Computed values

Calculations on Li3UO4 in I4/mmm with HSE06 (remark: doubtful: it includes the strain energy of another functional's geometry) yield a formation energy of -2.8 eV/atom.
With HSE06, we obtain for Sc6Zr2O in C2/m (remark: doubtful: it includes the strain energy of another functional's geometry) a formation energy of -0.6 eV/atom.
Calculations on La2Rh2Au in P4/mbm with N12 (remark: doubtful: it includes the strain energy of another functional's geometry) yield a formation energy of -0.7 eV/atom.
Calculations on Pd5Ag in Cmmm with PET-OMat-S (machine-learned potential) yield a formation energy of 0.0 eV/atom.
With PBEsol, we obtain for RuPt in R-3m a formation energy of 0.1 eV/atom.
With HSE06, we obtain for V3WB8 in P6/mmm (remark: doubtful: it includes the strain energy of another functional's geometry) a formation energy of -0.6 eV/atom.
With PBEsol, we obtain for Ag5Cu in Amm2 a formation energy of 0.1 eV/atom.
Calculations on TiAuCu2 in Fm-3m with OFR2 yield a formation energy of -0.2 eV/atom.
With rVV10, we obtain for perovskite SrHfS3 in Pnma (remark: doubtful: it includes the strain energy of another functional's geometry) a formation energy of -2.0 eV/atom.
With r²SCAN, we obtain for Ta2Ti2Mo5 in Fmm2 a formation energy of -0.1 eV/atom.
With r²SCAN, we obtain for Y6RuSb2 in P-62m a formation energy of -0.8 eV/atom.
Calculations on Hf3Nb3CoSb2 in P-62m with r²SCAN+rVV10 yield a formation energy of -0.3 eV/atom.
With SCAN, we obtain for V3Se in Pm-3n (remark: doubtful: it includes the strain energy of another functional's geometry) a formation energy of -0.3 eV/atom.
Calculations on Y6Zn5Sn in Immm with SCAN+rVV10 (remark: doubtful: it includes the strain energy of another functional's geometry) yield a formation energy of -0.5 eV/atom.
With LAK, we obtain for RbLi2AsCl6 in R-3 (remark: doubtful: it includes the strain energy of another functional's geometry) a formation energy of -1.6 eV/atom.
With rev-vdW-DF2, we obtain for Mg2CdHg5S8 in I-42m (remark: doubtful: it includes the strain energy of another functional's geometry) a formation energy of -0.6 eV/atom.
Calculations on VMoRu in P4/nmm with MACE-MPA-0 (machine-learned potential) yield a formation energy of -0.1 eV/atom.
Calculations on BaAlSiF in P4/nmm with PET-MAD-S 1.6 (machine-learned potential) yield a formation energy of -1.8 eV/atom.
Calculations on Ir5RhSn8 in P1 with PBEsol yield a formation energy of -0.2 eV/atom.
With LDA, we obtain for Ti4CSb2 in I4/mmm (remark: doubtful: it includes the strain energy of another functional's geometry) a formation energy of -0.6 eV/atom.
Calculations on Sr2Ag in Pnma with PBEsol yield a formation energy of -0.2 eV/atom.
Calculations on Ba2HgSbBi in Cmc21 with r²SCAN+D4+SOC (remark: doubtful: it includes the strain energy of another functional's geometry) yield a formation energy of -1.0 eV/atom.
Calculations on Re2SeTe3 in P-1 with rVV10 yield a formation energy of -0.1 eV/atom.
Calculations on Fe3Co3Pt2 in Fmmm with r²SCAN (remark: doubtful: it relaxed to a cell whose proportions differ from the given one's by over 8%) yield a formation energy of -0.2 eV/atom.